When Y2AsN (P4/mmm) (under an applied pressure of 10 GPa) is calculated with HSE06, the calculated bandgap is 0.00 eV. When Cd2Be3S3Se2 (Imm2) is calculated with GW (G0W0@r2SCAN) (remark: doubtful: differences from other cells or methods may come from unequal k-meshes, smearings or other settings), the calculated bandgap is 3.02 eV. When Cu2B2STe3 (C2) is calculated with HSE06, the calculated bandgap is 1.67 eV. When AlCl2I (C2/m) (at the lattice parameters of GaCl2I) is calculated with GW (G0W0@PBE), the calculated bandgap is 6.26 eV. When ordered YTe0.5Se0.5 (R3m) (under uniaxial strain of -0.75% in the [11-20] direction) is calculated with HSE06, the calculated bandgap is 0.00 eV. We ran MN15-L on Mg5ZnO6 (P-3m1) (under an applied pressure of 20 GPa) and found that its calculated bandgap is 5.04 eV. We ran HSE06 on Sc4Co (I4/m) (biaxial ε_∥ = -0.5%, (100) plane) and found that its calculated bandgap is 0.00 eV. When CsRbCdZn2O4 (Cm) is calculated with DD-RSH-CAM, the calculated bandgap is 3.99 eV. We ran LAK on cubic Laves phase TaCr2 (under uniaxial strain of -1% in the [111] direction) and found that its calculated bandgap is 0.00 eV. We ran HSE06 on perovskite Ti3AlC (under uniaxial strain of +1.5% in the [110] direction) and found that its calculated bandgap is 0.00 eV. When Ni9In2Sb (P-3m1) is calculated with PBEsol, the calculated bandgap is 0.00 eV. We ran HISS on C15 NbCr2 (Fd-3m) (biaxial ε_∥ = +1%, (001) plane) and found that its calculated bandgap is 0.00 eV.